DFT results

[r2SCAN+rVV10] monoclinic Cl3GaPb (space group C2/m, monoclinic): E_f = -1.15 eV/atom
[DFT (r2SCAN)] tetragonal Ru2Si2SrY (space group P4mm, tetragonal): E_f = -0.72 eV/atom
[DFT (r2SCAN)] trigonal AgAuF6Pt (space group P-31c, trigonal): E_f = -1.22 eV/atom
[DFT (r2SCAN)] TiTcCoSn (space group F-43m): E_f = -0.30 eV/atom
[r2SCAN+rVV10] monoclinic BaNpRb2Te4 (space group P2/m, monoclinic): E_f = -1.44 eV/atom
[DFT (r2SCAN)] rhombohedral Au2GaMg4 (space group R-3m, rhombohedral): E_f = -0.42 eV/atom
[r2SCAN+rVV10] C22H16O (space group P-1): E_f = -0.03 eV/atom
[DFT (r2SCAN)] monoclinic N2O3Zr8 (space group C2/m, monoclinic): E_f = -1.93 eV/atom